Computed values

bixbyite In2O3 [Ia-3], Hf on In's site next to interstitial O, charge 0, spin 1/2, on the In site with 6 O at a mean 2.19 Å, about C1 symmetry, nucleus: In with 6 O at 2.10 to 2.23 Å, 2.1 Å from the atom with the most spin by r2SCAN on HSE06 geometries (remark: this charge is never the stable one) → ¹¹⁵In nuclear quadrupole coupling constant 179 MHz, integrated spin magnetization in the atom's Voronoi volume -0.005 electrons
gallium mononitride (GaN), Fe–In defect pair (Fe_Ga–In_Ga), charge +1, spin 2, about Cs symmetry, nucleus: In with 4 N at 2.09 to 2.16 Å, part of the defect, 3.2 Å from the atom with the most spin by r2SCAN on HSE06 geometries → ¹¹⁵In nuclear quadrupole coupling constant 133 MHz, integrated spin magnetization in the atom's Voronoi volume 0.005 electrons
indium gallium zinc oxide (InGaZnO4) [P2/m], W–vacancy defect pair (W_In–Va_Zn), Ga and Zn ordered in rows, charge 0, spin 1/2, on the In site with 6 O at a mean 2.19 Å, about C1 symmetry, nucleus: In with 6 O at 2.14 to 2.24 Å, 3.34 Å from the atom with the most spin by hybrid DFT (HSE06) (remark: sensitive to the k-mesh) → ¹¹⁵In nuclear quadrupole coupling constant 197 MHz, asymmetry parameter of the electric-field-gradient (EFG) tensor 0.45, integrated spin magnetization in the atom's Voronoi volume 0.011 electrons, spin-up minus spin-down s occupation in the atom's PAW sphere 0.010 electrons, net p-electron spin within the atom's projector augmented-wave sphere 0.004 electrons
baddeleyite-type hafnium dioxide, In–S defect pair (In_Hf–S_O), charge 0, spin 1/2, on the O site with 3 Hf at a mean 2.08 Å, about C1 symmetry, nucleus: In with 5 O at 2.07 to 2.38 Å and 1 S at 2.36 Å, part of the defect, 2.36 Å from the atom with the most spin by hybrid DFT (HSE06) (remark: this charge is never the stable one) → ¹¹⁵In nuclear quadrupole coupling constant -260 MHz, asymmetry parameter of the electric-field-gradient (EFG) tensor 0.14, integrated spin magnetization in the atom's Voronoi volume 0.009 electrons, spin-up minus spin-down s occupation in the atom's PAW sphere 0.002 electrons, net p-electron spin within the atom's projector augmented-wave sphere 0.004 electrons, d-projected spin magnetization within the atom's PAW sphere 0.004 electrons